Simulation summary

According to r²SCAN shifted to the HSE06 gap, BaMg2Zr2O7 (No. 139) has a long-wavelength refractive index of 1.95, an electronic contribution to the dielectric constant of 3.79, a refractive index n (λ = 589 nm) of 1.98, a Δn (long-wavelength limit) of 0.024, an optical anisotropy Δn (589 nm) of 0.030 and a ν_d of 39.
According to r²SCAN shifted to the HSE06 gap, YbMgNiH4 (No. 198) has a long-wavelength refractive index of 2.68, an electronic contribution to the dielectric constant of 7.19, a refractive index n (λ = 589 nm) of 3.13, a direct absorption onset at α = 1 μm⁻¹ of 2.49 eV, a computed absorption threshold measured from the band-gap energy of 0.19 eV and a direct absorption onset at α = 10 μm⁻¹ of 2.53 eV.
According to r²SCAN+rVV10 shifted to the HSE06 gap, Rb3LaY2S6 (C2/m) has a long-wavelength refractive index of 2.13, an electronic contribution to the dielectric constant of 4.53, a refractive index n (λ = 589 nm) of 2.22, a Δn (long-wavelength limit) of 0.087, an optical anisotropy Δn (589 nm) of 0.108 and a ν_d of 16.
According to r²SCAN+U+rVV10 shifted to the HSE06 gap, CsSrTiI6 (P1) has a long-wavelength refractive index of 2.04, an electronic contribution to the dielectric constant of 4.16, a refractive index n (λ = 589 nm) of 2.16, a Δn (long-wavelength limit) of 0.057, an optical anisotropy Δn (589 nm) of 0.078 and a direct absorption onset at α = 1 μm⁻¹ of 2.55 eV.